r2SCAN+rVV10 predicts that anorpiment (As2S3) (P-1) has a density of 3.31 g/cm³, an energy above competing phases of 6 meV/atom and a cohesive energy of 3.24 eV/atom. Experiment gives As2S3 (auripigment (orpiment), P21/c) a density of 3.49 g/cm³. Experiment gives As2S3 (phase not stated) a cohesive energy of 3.32 eV per atom (heats of formation).
DFT-r2SCAN gives orthorhombic NiBe₂ (Fddd, orthorhombic) a density of 5.00 g/cm³, an energy above competing phases of 19 meV/atom, a cohesive energy of 4.42 eV/atom and a states at Fermi level of 0.24 per eV per atom.
DFT-r2SCAN predicts that Sr6Cd5 (Immm) has a density of 4.59 g/cm³, an energy above competing phases of 29 meV/atom, a cohesive energy of 1.75 eV/atom and a states at Fermi level of 0.76 per eV per atom.
r2SCAN+rVV10 gives rhombohedral BiSbSeBr (R3̄m, rhombohedral) a density of 6.26 g/cm³, an energy above competing phases of 24 meV/atom and a cohesive energy of 2.83 eV/atom.
DFT-r2SCAN predicts that orthorhombic TiAg₁₅ (Pmmm, orthorhombic) has a density of 10.01 g/cm³, a cohesive energy of 2.96 eV/atom and a states at Fermi level of 0.339 per eV per atom.
DFT-r2SCAN gives orthorhombic BaPd₂In (Pnma, orthorhombic) a density of 7.85 g/cm³, an energy above competing phases of 43 meV/atom, a cohesive energy of 3.81 eV/atom and a states at Fermi level of 0.44 per eV per atom.
DFT-r2SCAN gives monoclinic La₂Y₃Ru₂ (C2/m, monoclinic) a density of 6.31 g/cm³, an energy above competing phases of 25 meV/atom, a cohesive energy of 4.97 eV/atom and a states at Fermi level of 0.73 per eV per atom.
DFT-r2SCAN predicts that triclinic HfMnSi₂ (P1, triclinic) (no spin) has a density of 8.58 g/cm³, a cohesive energy of 5.24 eV/atom and a states at Fermi level of 0.681 per eV per atom.
r2SCAN+rVV10 gives monoclinic Ba₃BiP (P2₁/c, monoclinic) a density of 5.37 g/cm³, an energy above competing phases of 35 meV/atom and a cohesive energy of 3.74 eV/atom.
DFT-r2SCAN gives monoclinic Bi₅Fe₂O₁₂ (C2/m, monoclinic) a density of 8.61 g/cm³, an energy above competing phases of 41 meV/atom and a cohesive energy of 4.13 eV/atom.
r2SCAN+rVV10 predicts that rhombohedral Nd₂InTe (R3̄m, rhombohedral) has a density of 6.86 g/cm³, an energy above competing phases of 85 meV/atom and a states at Fermi level of 0.46 per eV per atom.
DFT-r2SCAN gives monoclinic La₁₈Mn₈SiSb₃₆ (C2, monoclinic) a density of 6.52 g/cm³, an energy above competing phases of 39 meV/atom, a cohesive energy of 3.97 eV/atom and a states at Fermi level of 0.14 per eV per atom.